First-principles data

## zinc blende gallium arsenide, Ru_Ga center, charge +1, atom: As with 1 Ru at 2.37 Å and 3 Ga at 2.50 Å, 2.4 Å from the defect
DFT-r2SCAN results
ground-state Bader charge of As: -0.46 e
change in As Bader charge relative to the perfect crystal: 0.21 e